First-principles data

## O_i defect in amorphous In-Ga-Zn oxide, cation ratio In:Ga:Zn = 1:2:1, at a site where it rests at charge 0 as a peroxide ion, with O bonded to In at 2.14 Å, In at 2.20 Å, and O bonded to Zn at 2.01 Å, Zn at 2.21 Å, In at 2.25 Å
r2SCAN results
remark: a learned potential made the glass; not checked against measurements, and a related check on crystals missed; a single hole may be bound too weakly; one site in one model
(-1/0) thermodynamic transition level below the conduction band edge: 0.39 eV
(-2/-1) thermodynamic transition level below the conduction band edge: 1.00 eV
(-1/0) thermodynamic transition level above the valence band edge: 1.24 eV
(-2/-1) thermodynamic transition level above the valence band edge: 0.62 eV

## gas-phase reaction V(NHMe)4 → VH(NHMe)3 + HN=CH2
r²SCAN-D4//PBE0-D3(BJ) results
remark: not checked against measurements; the saddle lies below the separated products
ΔH‡_298K for a single step: 191.5 kJ mol⁻¹

## trigonal lithium niobate, C atom occupying a Li lattice site (C_Li)
r2SCAN results
remark: this charge state isn't settled
shortest C–O separation, defect charge +3: 1.30 Å
Δr(C) from the lattice site, q = +3: 0.70 Å
shortest C–O separation, defect charge +1: 1.41 Å
Δr(C) from the lattice site, q = +1: 1.99 Å

## tungsten (W) in Im3̄m, No. 229, silicon on a tungsten site at a coherent twin boundary (CTB) on (112)
r2SCAN results
net atomic charge of Si from Bader analysis, site nearest the fault plane: -0.40 e
nearest-neighbor distance of Si on the site nearest the fault plane: 2.744 Å
Bader charge of Si far from the fault: -0.39 e
shortest interatomic distance to Si at a site far from the fault: 2.745 Å
relaxation volume at a bulk-like site far from the fault plane: -3.3 Å3

## a-SiO₂/a-InGaZnO₄ interface with a nearby oxygen vacancy, 1.6 Å into the amorphous SiO2 from interface 1, total charge +1, reaction: H in the O vacancy → the vacancy + H on a nearby anion
HSE06 + transition-state theory with a kT/h prefactor results
remark: one path at one site in one model; may include a change elsewhere in the stack; not checked against measurements
log₁₀ of the forward reaction rate (s⁻¹) including zero-point energy at 125 °C: -12.1
log₁₀ of the forward reaction rate (s⁻¹) including zero-point energy at 400 °C: -1.6
log10 of the reverse-reaction rate per second with zero-point vibrational energy correction, 125 °C: -14.6
log10 of the reverse-reaction rate per second with zero-point vibrational energy correction, 400 °C: -3.1

## AlCl₃···SiH₂Cl₂ precursor complex on the gas-phase silylation pathway to Al(SiHCl₂)Cl₂ + HCl, 2S+1 = 1
PW6B95-D3(BJ)//ωB97X-D3(BJ) results
remark: not checked against measurements
H(298 K) − ΣH(free reactants, 298 K): -45.8 kJ mol⁻¹

## clean (100) surface of TiN, reaction HCOOH → O2CH* + H* (by O-H scission, with the H going to the surface's N), 1.16 nm² surface unit cell
r²SCAN+rVV10 results
remark: this method missed its lab check on barriers
barrier height measured from the adsorbed state: 0.00 eV
energy of the transition state with respect to the separated reactants: -1.17 eV

## 2H-MoTe2 (P63/mmc) with Ta on 3.12% of the Mo sites (4.1×10²⁰ cm⁻³), bulk layered crystal, periodic array of neutral dopants, at the undoped r2SCAN+rVV10 lattice, no spin-orbit coupling
LAK on r²SCAN+rVV10 geometries results
remark: the same calculation in HSE06 missed its lab check; the sampled k-points may miss some valleys
optical effective mass of holes m*_opt: 1.13 m_0
unscreened plasma frequency: 0.703 eV

## splitting of chemisorbed Al(CH₃)F₂ into adsorbed Al(CH₃)F and a fluorine adatom on Al-terminated Al₃Ta(110)
RPBE//rev-vdW-DF2 results
remark: this method puts whole depositions too far uphill
reaction energy at infinite separation of the adsorbed species: 0.67 eV

## the reaction AlH2(acac)* → AlH2* + acac* on Al-terminated θ-CuAl2(001), acac: acetylacetonate
harmonic transition-state theory on optB88-vdW//rev-vdW-DF2 results
remark: the same calculation in rev-vdW-DF2 missed its lab check on barriers; the surface itself rearranges; DFT didn't follow the whole path
base-10 logarithm of the forward reaction rate constant in s⁻¹ at 200 °C: 1.9
base-10 logarithm of the forward reaction rate constant in s⁻¹ at 300 °C: 3.9
base-10 logarithm of the forward reaction rate constant in s⁻¹ at 400 °C: 5.3
log10 of the reverse rate constant in s⁻¹ at 300 °C, per site at unit coverages: 6.0

## 2H-molybdenum ditelluride in P6₃/mmc, No. 194, O atom occupying a Te lattice site (O_Te), Δμ_i = 0 for all elements, relative to the elemental phases
rev-vdW-DF2 with HSE06 band edges results
remark: not checked against measurements
formation energy ΔE_f with the Fermi level at the center of the bandgap: -1.64 eV
energetically most favorable charge state, Fermi level halfway between VBM and CBM: 0.00 e

## restructured amorphous Si₃N₄ surface bearing NH₂ and NH following uptake of 0.9 HCl per nm², reaction HCl(g) → HCl(surface, split or whole), surface unit cell of 1.16 nm²
RPBE//r²SCAN+rVV10 results
remark: not checked against measurements; a rebuilt layer, which a real surface needn't reach; its edge-sharing tetrahedra may be unusually reactive; one patch of a glass that a learned potential made
mean energy of reaction for building up this coverage from zero: -1.67 eV